Calculated properties

Task: estimate the r²SCAN+rVV10 result for Na2Mg2(C2O4)3·2H2O (No. 14).
Answer: Na-site V_zz -0.92 ×10²¹ V/m², Na-site field-gradient asymmetry parameter 0.26, absolute value of the nuclear quadrupole coupling constant of sodium 2.32 MHz, frequency of the uppermost Na NQR line 1.17 MHz, Mg-site V_zz 1.16 ×10²¹ V/m² and Mg-site field-gradient asymmetry parameter 0.35

Task: estimate the r2SCAN meta-GGA result for TmRuGe (thulium ruthenium germanide) (No. 62).
Answer: Ru-site V_zz 5.52 ×10²¹ V/m², Ru-site field-gradient asymmetry parameter 0.26, absolute value of the nuclear quadrupole coupling constant of ruthenium 61.4 MHz, frequency of the uppermost Ru NQR line 18.2 MHz, Ge-site V_zz 5.92 ×10²¹ V/m² and Ge-site field-gradient asymmetry parameter 0.07